Relaxed structures from a DFT study of Si on C's site near the interface of SiO2 on 4H-SiC(1-100)

They can include metastable forms and reference structures, such as a clean host or a free molecule. Learned potentials proposed many of the starting structures, and made any amorphous part.

A periodic cell (C159H8O138Si225), relaxed in HSE06:
530
Lattice="12.3112 10.0772 0 -12.3112 10.0772 0 -0.1149 0.7693 25.09" pbc="T T T"
Si -4.684 5.169 0.193
Si 4.533 5.28 0.182
C -4.542 7.074 0.204
C 7.77 7.073 0.204
C -7.697 7.195 0.163
C 1.498 7.184 0.248
C 4.614 7.193 0.163
H -9.264 10.028 0.185
H 3.046 10.027 0.182
Si -4.681 15.246 0.191
Si 4.533 15.359 0.18
C 1.499 17.263 0.248
Si 1.484 5.295 0.323
Si 1.488 15.373 0.323
Si -1.562 5.148 0.357
C -1.564 7.038 0.37
Si -1.551 15.226 0.355
C -1.562 17.116 0.369
Si -0.024 2.65 1.146
Si 3.03 2.785 1.122
C -3.157 4.542 1.133
Si -9.247 7.763 1.139
Si -6.139 7.772 1.062
Si 3.064 7.762 1.138
Si 6.172 7.771 1.061
Si -6.206 12.769 1.139
Si 6.1 12.77 1.144
Si 3.035 12.864 1.125
C -3.147 14.62 1.127
C -6.23 14.655 1.058
C 6.079 14.655 1.057
Si -3.126 2.697 1.231
C -0.011 4.537 1.175
C 3.039 4.678 1.191
Si -3.09 7.758 1.203
Si -0.026 7.761 1.186
Si 9.221 7.758 1.202
C -9.261 9.632 1.209
C -0.067 9.639 1.202
C 3.051 9.629 1.206
C -6.135 9.657 1.172
C -3.107 9.653 1.187
C 6.173 9.655 1.169
C 9.195 9.653 1.189
Si -0.004 12.726 1.162
Si -3.104 12.775 1.212
C -0.002 14.613 1.179
C 3.042 14.757 1.19
Si -0.026 17.838 1.187
C -0.075 19.716 1.199
C 1.517 2.087 2.004
Si -10.812 10.271 2.043
Si -7.711 10.283 2.032
Si 1.508 10.274 2.045
Si 4.599 10.28 2.028
C -7.754 12.181 2.005
C -4.651 12.163 2.039
C 1.539 12.165 2.031
C 4.556 12.178 2.007
C -1.569 2.082 2.072
Si -4.632 10.267 2.092
Si -1.577 10.264 2.101
Si 7.669 10.269 2.094
Si 10.725 10.264 2.101
C -1.554 12.159 2.072
C 7.635 12.163 2.07
Si -6.197 5.216 2.878
Si -3.13 5.211 2.917
Si -0.031 5.205 2.945
Si 6.119 5.219 2.878
C -6.157 7.116 2.859
C -3.097 7.106 2.95
C -0.023 7.104 2.943
C 3.058 7.14 2.925
C 6.156 7.119 2.859
Si -3.118 15.293 2.91
Si -0.02 15.277 2.949
C -3.096 17.188 2.95
C -0.022 17.177 2.943
C 3.06 17.215 2.925
Si 3.047 5.253 2.953
Si 3.052 15.327 2.953
Si -1.576 2.705 3.831
Si 1.486 2.709 3.774
C -4.665 4.588 3.799
C -1.585 4.592 3.816
C 1.505 4.603 3.838
C 4.59 4.601 3.81
Si -4.638 7.73 3.812
Si -1.559 7.733 3.837
Si 7.673 7.746 3.808
Si -7.702 7.751 3.79
Si 1.514 7.758 3.82
Si 4.609 7.755 3.786
C -10.814 9.63 3.822
C -7.71 9.646 3.815
C -4.63 9.619 3.848
C 1.506 9.642 3.821
C 4.6 9.642 3.808
C 7.672 9.63 3.847
Si -7.736 12.788 3.797
Si -4.622 12.786 3.787
Si -1.554 12.782 3.831
Si 1.523 12.78 3.814
Si 4.575 12.784 3.798
Si 7.651 12.78 3.828
C -4.651 14.678 3.796
C -1.574 14.67 3.815
C 1.518 14.667 3.839
C 4.59 14.673 3.805
Si -1.558 17.81 3.837
Si 1.513 17.819 3.824
C -1.566 9.621 3.856
C 10.737 9.621 3.855
C -9.309 12.157 4.637
C -6.148 12.157 4.626
Si -0.032 0.183 4.722
C -0.04 2.083 4.705
Si -9.27 10.254 4.702
Si -6.171 10.257 4.711
Si -3.097 10.258 4.735
Si -0.024 10.263 4.723
Si 3.053 10.262 4.7
Si 6.127 10.265 4.71
Si 9.205 10.261 4.735
C -3.092 12.158 4.712
C -0.018 12.159 4.709
C 3.051 12.156 4.699
C 6.114 12.156 4.691
C 9.197 12.157 4.716
Si -4.646 5.21 5.581
Si -1.581 5.227 5.595
Si 4.592 5.238 5.58
Si 1.479 5.27 5.603
C -7.71 7.106 5.572
C -4.625 7.09 5.581
C -1.563 7.116 5.609
C 1.5 7.149 5.601
C 4.601 7.132 5.574
C 7.685 7.146 5.583
Si -4.62 15.346 5.571
Si -1.563 15.304 5.595
Si 1.504 15.287 5.612
Si 4.591 15.291 5.581
C -1.562 17.193 5.609
C 1.498 17.17 5.599
Si -5.964 12.88 6.339
Si 2.821 2.803 6.354
C -6.148 14.741 6.446
Si -0.087 2.709 6.481
C -3.108 4.589 6.482
C -0.053 4.603 6.495
C 3.015 4.667 6.477
Si -6.153 7.695 6.462
Si -3.1 7.738 6.488
Si 3.058 7.746 6.482
Si 6.139 7.749 6.473
Si -0.035 7.752 6.502
C -9.3 9.556 6.462
C -6.14 9.558 6.464
C -3.089 9.627 6.503
C -0.028 9.636 6.499
C 3.049 9.633 6.479
C 6.133 9.634 6.481
C 9.215 9.637 6.505
Si -3.048 12.785 6.49
Si -0.017 12.78 6.484
Si 3.048 12.777 6.47
Si 6.122 12.776 6.459
Si 9.194 12.779 6.492
C -3.094 14.678 6.479
C -0.038 14.667 6.498
C 3.054 14.665 6.494
C 6.123 14.661 6.464
Si -3.095 17.83 6.49
Si -0.031 17.814 6.5
Si 3.039 17.768 6.471
C -0.035 19.702 6.496
Si -7.722 12.154 7.319
C 4.589 12.152 7.327
C -1.592 2.087 7.398
C 1.416 2.078 7.358
Si -7.72 9.989 7.365
Si -10.81 10.254 7.371
Si -4.631 10.255 7.367
Si -1.554 10.267 7.397
Si 1.51 10.262 7.375
Si 4.591 10.258 7.355
Si 7.671 10.264 7.372
Si 10.749 10.267 7.396
C -4.566 12.156 7.354
C -1.529 12.164 7.399
C 1.508 12.154 7.357
C 7.655 12.155 7.353
C -6.164 7.098 8.247
C 6.146 7.126 8.247
Si -6.181 15.313 8.242
Si 6.125 15.287 8.235
Si -3.104 5.226 8.261
Si -0.052 5.228 8.281
Si 3.049 5.235 8.291
C -3.101 7.12 8.266
C -0.037 7.121 8.287
C 3.062 7.127 8.273
Si -3.099 15.307 8.262
Si -0.048 15.3 8.28
Si 3.052 15.285 8.283
C -3.099 17.2 8.266
C -0.036 17.194 8.287
C 3.06 17.175 8.272
Si 1.482 2.697 9.133
C -4.653 4.589 9.096
C -4.633 9.637 9.146
C 4.597 9.618 9.123
C 7.684 9.635 9.144
Si -4.643 12.784 9.13
Si 1.489 12.77 9.126
Si 4.594 12.776 9.079
Si 7.663 12.781 9.12
C -4.653 14.672 9.101
C 1.488 14.659 9.149
Si -1.564 2.713 9.187
C -1.585 4.606 9.211
C 1.489 4.589 9.153
C 4.612 4.67 9.227
Si -7.688 7.679 9.172
Si -4.638 7.746 9.15
Si -1.582 7.749 9.182
Si 1.513 7.746 9.155
Si 4.623 7.736 9.151
Si 7.677 7.751 9.152
C -7.714 9.539 9.173
C -10.806 9.631 9.156
C -1.555 9.639 9.176
C 1.501 9.631 9.156
C 10.76 9.638 9.175
Si -1.553 12.79 9.187
C -1.582 14.682 9.209
C 4.608 14.663 9.17
Si -1.579 17.826 9.183
Si 1.516 17.816 9.152
Si -7.714 12.883 9.325
C 3.053 12.121 9.91
Si -9.248 10.217 10.023
Si 3.06 10.227 10.008
Si -6.185 10.256 10.009
Si -3.095 10.276 10.048
Si 6.131 10.265 9.991
Si 9.219 10.275 10.045
C -9.292 12.12 9.981
C -6.166 12.145 10.039
C 6.11 12.145 9.955
C -3.109 12.159 10.025
C 9.194 12.156 10.02
C -0.019 2.099 10.114
Si -0.023 10.27 10.085
C -0.011 12.173 10.108
Si -0.021 20.349 10.087
Si -4.664 5.232 10.841
Si 1.481 5.237 10.924
C -4.631 7.133 10.935
C 1.518 7.128 10.933
C 7.68 7.136 10.937
Si -4.663 15.311 10.852
Si 1.481 15.309 10.915
C 1.518 17.201 10.93
Si -1.597 5.257 11.017
Si 4.652 5.261 11.026
C -7.644 7.085 10.953
C 4.666 7.142 10.952
C -1.602 7.151 10.989
Si -1.594 15.334 11.015
Si 4.648 15.28 10.989
C -1.601 17.228 10.99
Si 3.034 12.772 11.607
Si 6.07 12.748 11.707
Si -9.303 12.777 11.662
C 3.029 14.657 11.741
C -3.193 4.565 11.78
C 3.029 4.593 11.76
Si 3.105 7.707 11.783
Si -6.134 7.797 11.839
Si -0.033 7.762 11.806
Si 6.18 7.819 11.837
C -9.238 9.562 11.806
C 3.072 9.576 11.793
C -6.172 9.674 11.776
C -3.091 9.698 11.838
C 6.143 9.688 11.759
C 9.223 9.697 11.834
Si -6.224 12.752 11.775
Si -3.098 12.763 11.799
Si 9.207 12.763 11.789
C -3.188 14.643 11.785
Si -0.03 17.837 11.807
Si 3.108 17.766 11.78
Si -0.019 2.752 11.935
C -0.05 4.649 11.929
Si -3.138 7.821 11.87
C -0.019 9.626 11.882
Si -0.011 12.829 11.922
C -6.097 14.633 11.882
C 6.21 14.618 11.852
C -0.047 14.724 11.923
Si -3.137 17.898 11.871
C -0.017 19.703 11.885
Si 4.593 10.283 12.645
C -7.803 12.17 12.619
C 4.515 12.17 12.584
C 7.605 12.199 12.631
C -1.583 2.087 12.714
C 1.598 2.052 12.697
Si -10.743 10.221 12.701
Si 1.568 10.225 12.688
Si -7.722 10.275 12.664
Si -4.659 10.333 12.684
Si 7.653 10.337 12.666
C 1.614 12.128 12.651
C -4.689 12.203 12.678
C -1.57 12.164 12.713
Si -1.548 10.293 12.79
Si 10.762 10.292 12.79
O -3.618 4.94 13.134
O -3.599 15.03 13.14
O 3.269 6.93 13.235
O 3.267 16.994 13.233
O -0.083 7.103 13.306
O -0.077 17.174 13.305
Si 2.978 15.404 13.444
Si 2.975 5.342 13.461
O -5.919 7.493 13.464
O 6.39 7.515 13.463
O -3.336 7.564 13.5
Si -5.133 14.534 13.537
Si 7.154 14.519 13.513
O -3.338 17.651 13.503
Si 0.07 5.51 13.616
Si 0.075 15.58 13.611
H -1.655 2.474 13.739
H -1.635 12.553 13.738
O 2.122 12.601 13.931
O -4.956 12.927 13.915
O 7.317 12.909 13.87
O 2.107 2.525 13.979
H 4.633 9.829 14.049
H -7.682 9.817 14.067
Si 3.761 12.855 14.117
O 1.549 5.254 14.198
O -10.581 9.711 14.228
O -4.696 9.718 14.193
O 1.73 9.717 14.218
O 7.616 9.735 14.182
Si -8.561 12.86 14.15
O 1.554 15.315 14.186
O 3.985 4.409 14.338
Si -4.648 8.092 14.334
Si 7.663 8.109 14.333
O 3.995 14.479 14.317
O -1.49 9.834 14.364
O 10.828 9.832 14.363
O -5.68 5.111 14.85
O -0.932 5.095 14.81
O -0.927 15.166 14.806
O -5.662 15.209 14.869
O -8.112 12.166 15.509
O 4.195 12.166 15.485
Si 1.763 9.008 15.665
Si 1.768 19.081 15.675
O 2.791 7.748 15.75
O 2.798 17.823 15.754
O -4.649 7.818 15.926
O 7.663 7.835 15.926
Si -1.125 9.42 15.892
Si -1.118 19.5 15.893
O 0.238 8.537 15.96
O 0.241 18.611 15.969
Si -0.97 4.688 16.374
Si -0.975 14.761 16.37
Si -6.203 15.249 16.388
Si 6.11 15.24 16.374
O -1.287 3.104 16.459
O -7.227 6.417 16.459
O 5.073 6.418 16.46
O -1.292 13.177 16.457
O -2.352 8.682 16.606
O -2.349 18.768 16.607
O 2.288 10.105 16.747
Si -8.315 7.531 16.837
Si 3.988 7.535 16.836
O -10.016 10.102 16.756
O -0.802 10.703 16.799
O 11.519 10.707 16.794
Si -8.104 12.921 16.939
Si 4.198 12.921 16.916
O -6.819 13.872 16.968
O 5.484 13.87 16.958
O 2.965 3.859 17.122
O 0.458 4.932 17.136
O -2.175 5.453 17.108
O -7.678 9.029 17.098
O 4.626 9.032 17.092
O 2.954 13.934 17.103
O 0.448 15.006 17.14
O -2.188 15.527 17.092
O -4.877 5.265 17.242
Si -3.802 8.354 17.239
Si 8.514 8.362 17.24
O -4.893 15.364 17.273
Si -0.61 2.042 17.473
Si -0.615 12.117 17.473
O 0.938 2.431 17.716
Si -8.71 10.152 17.725
Si 3.594 10.156 17.717
O 0.933 12.504 17.713
Si 1.534 3.931 17.845
Si 1.53 14.005 17.84
O -8.118 11.648 17.944
O 4.184 11.652 17.926
Si -3.514 5.533 18.01
O -4.531 9.638 17.966
O 7.782 9.643 17.968
Si -3.512 15.618 18.015
O 3.26 7.115 18.225
O 3.266 17.186 18.224
O -3.64 7.141 18.336
O -3.625 17.227 18.337
O -1.27 2.148 18.934
O -1.274 12.226 18.934
O -3.441 4.369 19.152
O -9.113 9.6 19.194
O 3.193 9.607 19.188
O -3.431 14.45 19.154
O 1.799 4.339 19.382
O 1.802 14.41 19.378
Si -4.3 10.21 19.501
Si 8.012 10.21 19.505
Si -8.973 8.023 19.561
Si 3.334 8.03 19.56
O -2.73 9.799 19.637
O 9.583 9.801 19.639
O -4.429 11.87 19.782
O 7.88 11.869 19.787
O -7.498 7.777 20.158
O 4.808 7.786 20.161
Si -3.762 13.334 20.316
Si 8.546 13.333 20.318
O -0.618 8.178 20.363
O -0.613 18.257 20.363
Si -1.037 2.176 20.535
O 2.078 7.633 20.466
O -5.308 9.323 20.469
O 7.005 9.322 20.471
Si -1.037 12.253 20.535
O 2.083 17.702 20.466
Si -1.645 9.388 20.757
Si -1.642 19.466 20.757
Si 1.2 4.352 20.88
Si 1.203 14.427 20.876
O 0.187 3.102 21.023
O 0.188 13.177 21.022
O -2.415 2.805 21.092
O 0.396 5.755 21.062
Si 0.613 7.362 21.076
Si -6.206 8.077 21.073
Si 6.104 8.078 21.074
O -0.787 10.736 21.054
O 11.525 10.737 21.055
O -2.415 12.881 21.094
O 0.397 15.83 21.058
Si 0.616 17.436 21.075
O 6.926 6.686 21.249
O -5.382 6.687 21.251
O -4.538 14.267 21.433
O 7.774 14.267 21.437
O 2.431 4.157 21.95
O 2.431 14.232 21.95
O -2.636 8.979 21.957
O 9.678 8.976 21.955
Si -4.518 5.654 22.168
Si -4.519 15.73 22.166
O -3.08 6.431 22.357
O -3.08 16.507 22.357
O -6.825 8.356 22.532
O 5.492 8.357 22.536
O 0.63 7.906 22.583
O 0.636 17.98 22.583
Si -2.939 7.893 23.077
O -9.372 8.984 23.136
O 2.941 8.972 23.132
Si -2.938 17.969 23.077
Si 2.743 4.516 23.496
Si 2.744 14.593 23.497
Si -7.833 8.938 23.626
Si 4.478 8.935 23.626
O -5 5.474 23.719
Si 1.413 8.796 23.657
O -11.549 10.304 23.697
O 0.776 10.306 23.7
O -5.001 15.55 23.717
Si 1.411 18.875 23.657
O 4.092 5.425 23.762
O -7.335 10.498 23.754
O 4.967 10.498 23.755
O 4.092 15.503 23.761
O 1.46 5.425 23.916
O -4.309 8.24 23.922
O 8.005 8.24 23.922
O -1.807 10.939 23.905
O 10.486 10.94 23.904
O -4.656 10.982 23.879
O 7.645 10.977 23.875
O 1.462 15.504 23.916
H -1.627 5.501 24.037
H -1.61 15.58 24.035
O -1.665 8.114 24.056
O -1.662 18.192 24.055
Si -0.336 1.036 24.571
O 2.862 3.268 24.567
Si -0.321 11.114 24.576
Si -6.131 11.198 24.569
Si 6.172 11.197 24.568
Si -3.228 11.285 24.611
Si 9.067 11.284 24.614
O 2.862 13.347 24.57
O -0.113 2.655 24.759
O -0.084 12.73 24.775
O -6.349 12.804 24.752
O 5.96 12.804 24.758
O -3.198 12.906 24.804
O 9.079 12.903 24.822
